NiLaPO [P4/nmm], r2SCAN-relaxed structure / HSE06 + Boltzmann transport with a constant mean free path (remark: the same calculation in r2SCAN missed its lab check; a component's sign depends on the scattering that is assumed; so anisotropic that a polycrystal's value can lie far from the mean; numerically unsure, as it hardly conducts in one direction) / ordinary Hall coefficient R0 at 295 K in a weak field parallel to a (negative for electron-like carriers): -0.422 ×10⁻¹⁰ m³/C / weak-field ordinary Hall constant at 295 K for a c-axis field (positive if hole-like): -1.05 ×10⁻¹⁰ m³/C / low-field ordinary Hall constant at 295 K, averaged over field directions (positive if hole-like): -0.631 ×10⁻¹⁰ m³/C
CH3CHCH2 adsorbed on Ru(10-15) / optB88-vdW//rev-vdW-DF2 (remark: the same calculation in rev-vdW-DF2 missed its lab check) / energy of adsorption (negative = exothermic): -1.75 eV / ΔE_form (ref. CH4(g) and H2(g)): 1.05 eV
non-crystalline In-Ga oxide of metal composition In:Ga = 3:1, In atom (bonded to 5 O at 2.06 to 2.33 Å), non-defective cell, melt-quench realization 4 / DFT-r2SCAN (remark: such values missed their lab check, which had only other elements; a learned potential made the glass) / ¹¹⁵In NMR quadrupolar coupling parameter C_Q: 404 MHz / quadrupolar asymmetry parameter ηQ: 0.06
Mo2N [I41/amd], Co substituting for N (CoN) / DFT-r2SCAN (remark: not checked against measurements; the host's order may not be its lowest; the perfect host can distort, which makes this less sure) / heat of solution of cobalt (references: bulk Co, N2): 4.14 eV
neutral C atom interacting with a neutral S atom in vacuum, state: lowest found, energy reference: free atoms / scalar-relativistic ωB97M-V (remark: not checked against measurements) / interaction energy ΔE_int at 0.8 Å: 64.15 eV / interaction energy ΔE_int at 0.9 Å: 34.70 eV / interaction energy ΔE_int at 1 Å: 16.01 eV / interaction energy ΔE_int at 1.1 Å: 4.751 eV / interaction energy ΔE_int at 1.2 Å: -1.745 eV / interaction energy ΔE_int at 1.3 Å: -5.251 eV
CsCl-type IrAl(110) / C11b WSi2(110) junction, stacking from bottom to top, 11:8 coincidence cell, strain ≤ 1.9%, close-packed rows rotated by 13° from one crystal to the next / LAK + Landauer transport (remark: the same calculation in r2SCAN missed its lab check on sharp joins of pure metals; an idealized interface; sensitive to the cell, as the crystal has few channels) / Sharvin-corrected specific resistance: 24.9 fΩ m² / average reflection probability for electrons incident from the lower IrAl: 88.7 % / averaged electron reflection probability from the overlying WSi2 side: 74.0 % / G/A (Landauer): 0.03273 ×10¹⁵ S/m²
AlNi [Pm-3m], under [110] uniaxial tensile stress / DFT-r2SCAN (remark: not checked against measurements; in r2SCAN an instability sets in before the peak) / critical engineering strain εc at peak tensile stress: 22.5 %
gaseous BEt2Cl, name: chlorodiethylborane / PBE0-D3(BJ)//ωB97X-D3(BJ) (remark: not checked against measurements; the ion is at best metastable) / EA_ad: -0.26 eV / vertical detachment energy of the anion: 0.62 eV
reaction IrO(hfac)* → Ir(hfac)* + O* on Ir(211), hfac: hexafluoroacetylacetonate / rev-vdW-DF2 (remark: this method puts whole depositions too far uphill) / reaction energy at infinite separation of the adsorbed species: -0.66 eV
a-HfO2 (6.7 OH/nm²), reaction O-H* + Hf(NEtMe)4 → O-Hf(NEtMe)3* + HNEtMe (Hf(NEtMe)4 = tetrakis(ethylmethylamido)hafnium) at a full inhibitor layer of trimethoxy(propyl)silane (bound by Si(nPr)(OMe)3 + H* → SiC5H13O2* + CH4O; 2.5 per nm²), less one molecule per cell,, surface cell area 1.19 nm², p = 10 Pa / transition-state theory on rev-vdW-DF2//r2SCAN+rVV10 (remark: not checked against measurements; crowded by its periodic images; one patch of a glass that a learned potential made; with estimated vibrations) / log10 of the net rate per site in s⁻¹ at 150 °C, ignoring competing reactions: -13.7 / log10 of the net rate per site in s⁻¹ at 250 °C, ignoring competing reactions: -12.3 / log10 of the net rate per site in s⁻¹ at 350 °C, ignoring competing reactions: -11.4
gas-phase reaction PH2(SH) → PH + H2S / PBE0-D3(BJ) (remark: not checked against measurements; the products need a change of spin) / one-step enthalpic barrier at 298 K: 237.2 kJ mol⁻¹ / one-step entropy change on activation at 298 K and 1 bar: 6 J/(mol K)
amorphous HfO2 film on amorphous Al2O3, O atom (bonded to 1 H at 0.96 Å and 2 Al at 1.89 to 1.99 Å; bonded to the added H; 2.6 Å into the amorphous Al2O3 from the interface) at interstitial H (charge +1; 1.9 Å into the amorphous Al2O3 from the interface) in a stack / PBEsol ΔSCF on HSE06 geometries (remark: atoms' shifts narrowly missed their lab check; one small model of the interface; the band offset between the layers probably has the wrong sign) / O 1s binding energy shift relative to the average inside the defect-free amorphous HfO2: 3.07 eV / O 1s initial-state shift with respect to the average binding energy in the interior of the amorphous HfO2 without the defect: 1.76 eV / core-hole screening part of the oxygen 1s XPS peak shift from the mean position inside the defect-free amorphous HfO2 layer: 1.31 eV
a-SiO2 (4.1 OH/nm²), N atom (in a molecule with no bond to the surface; bonded to 2 C and Si; accepting an H bond from O) of intact adsorbed SiMe3(NEt2), surface concentration Γ = 0.69 nm⁻² / PBEsol ΔSCF on r2SCAN+rVV10 geometries (remark: its lab check passed, but had no case like this; one small patch, and a learned potential made the glass; the surface is metastable, as it has a lower form; at best metastable, as a reacted form is lower) / N 1s BE (vs. E_vac of the adsorbate-free surface, one-point calibration to experiment): 404.44 eV
gaseous Rh(C16H27)(C2H4)2 (C16H27 has SMILES Cc1c(C(C)C)c(C(C)C)[c-](C)c1C(C)C), from the crystal with space group P21/c, 4 formula units per primitive cell / rev-vdW-DF2 / permanent electric dipole moment (μ): 2.17 D / Rh-C bond length (avg.): 2.198 angstrom
(Ca, Si)-codoped w-AlN with Ca on 8.33% and Si on 8.33% of cation sites, film orientation (0001), -1% biaxial strain, Al40Ca4Si4N48 simulation cell, one quasi-random structure / DFT (LDA) (remark: the same calculation in r2SCAN+rVV10 missed its lab check) / squared thickness-mode coupling factor k_t²: 6.4 %
acetic acid adsorbed on bare α-Al2O3(0001), coverage 0.73 × 10¹⁴ cm⁻², molecular state / HSE06-D3//r2SCAN+rVV10 (remark: at best metastable, as a reacted form is lower in r2SCAN+rVV10) / adsorption energy, defined as E(adsorbate/surface) − E(surface) − E(free adsorbate): -1.73 eV
neutral Rb atom interacting with a neutral Tc atom in vacuum, state: lowest found, energy reference: free atoms / scalar-relativistic LDA (remark: not checked against measurements; the basis may hold a barely bound electron too tightly) / interaction energy ΔE_int at 0.35 Å: 6535.3 eV
MFM capacitor at V = 0 (film: Pca21 Hf0.5Zr0.5O2 (001), both electrodes: W (110)), 8 cation planes thick, ordered alloy, bcc W strained to fit the film, single domain, polarization counted from cubic fluorite, with Si in place of all the outermost cations at its top interface, polarized toward the top interface / PBEsol on r2SCAN+rVV10 geometries (remark: not checked against measurements) / electron barrier shift ΔΦe at the upper interface (nonstoichiometric minus stoichiometric): -0.59 eV
amorphous InGaZnO4, O atom (neighbours Ga at 1.84 Å (which has 4 O), In at 2.06 Å (4 O), In at 2.22 Å (6 O); 2.46 Å from the defect) at an O vacancy (charge +2; the missing O was bonded to 2 In and 1 Ga; nearest metals Ga at 2.1 Å, In at 2.5 Å, In at 2.5 Å, Ga at 2.6 Å and Ga at 3.3 Å), 1 eV broadening, energy scale calibrated to ZnO's measured peak / r2SCAN with a full core hole (remark: such values missed their lab check; a learned potential made the glass) / onset energy of the oxygen K-edge NEXAFS spectrum at the 0.25 Mb level: 531.62 eV / center of gravity of the O K-edge absorption from 528 to 548 eV: 538.14 eV / location of the 1st of 2 maxima in the O K-edge absorption cross-section: 535.4 eV / position of the 2nd of 2 oxygen K-edge absorption peaks: 540.4 eV
adatom of boron on the RuAl(100) surface terminated by aluminum atoms, most favorable site, 1.4 B atoms nm⁻² / rev-vdW-DF2 / z(B) − z(top atoms of clean surface): 0.80 angstrom / minimum B–Ru interatomic distance: 2.18 angstrom / minimum B–Al interatomic distance: 2.19 angstrom / q_Bader(B): -1.95 e
bare C54-phase TiSi2(001), Si atom (in SiH2; bonded to 2 H, and to 2 Si and Ti of the surface) of reacted SiH2Cl2 (split into SiH2 (on Si and Ti) and 2 × Cl (on Ti)), surface concentration Γ = 0.64 nm⁻² / r2SCAN ΔSCF on r2SCAN+rVV10 geometries (remark: its lab check passed, but had no case like this; the thin slab distorts; the surface is metastable, as it has a lower form; other products may be lower) / Si 2p3/2 BE (vs. EF, one-point calibration to experiment): 99.39 eV / Si 2p3/2 binding energy shift relative to the substrate peak: 0.42 eV / initial-state term of ΔEB(Si 2p3/2) relative to the substrate line: 0.21 eV / final-state (screening) contribution to the Si 2p3/2 binding energy shift from the substrate line: 0.21 eV
thermal ALD of Mo on Mo(110) from Mo(PhMe)2, then O3, then H2, doses: 10 Pa for 2 s then 100 Pa for 10 s then 100 Pa for 10 s, with 5 s purges / a mean-field microkinetic model on optB88-vdW//rev-vdW-DF2 (worse than guessing on published processes) (remark: this model missed its lab check; depends on steps whose barriers are unknown; the model has no sink for the precursor's carbon, so any that stays limits growth; saturation is unsure, as dense layers rebuild the surface) / ALD window start temperature (temperature scan 50 to 400 °C): 375 °C
Si, Al–B complex (AlSi–BSi), most stable configuration of each charge state / DFT-r2SCAN / V_rel (q = -1, EF = VBM): -12.2 Å3 / V_rel (q = -1, EF = CBM): -9.3 Å3 / sensitivity of the defect formation energy to biaxial tensile strain in the (001) plane, charge state -1, electron chemical potential at the VBM: 93 meV/% / rate of change of the formation energy with uniaxial-stress tensile strain along [110], q = -1, Fermi energy at the valence band edge, lowest value over orientations: 24 meV/% / max. dE_f/dε over orientations (uniaxial stress ∥ [110], tensile ε > 0, q = -1, EF = E_VBM): 64 meV/%
cubic diamond (C), O-vacancy complex (OC–VC), charge -2, spin 1, about Cs symmetry, nucleus: C with 4 C at 1.54 to 1.55 Å, 2.43 Å from the atom with the most spin, mean of 2 alike / DFT-HSE06 / ¹³C Fermi contact term a: 15.8 MHz / anisotropic ¹³C HFC A_aniso (A∥ = A_iso + 2A_aniso): 1.94 MHz / net unpaired spin inside the atomic Voronoi polyhedron: 0.030 electrons / l = 0 projected spin population in the atom's PAW sphere: 0.005 electrons / PAW-sphere p spin population of the atom: 0.018 electrons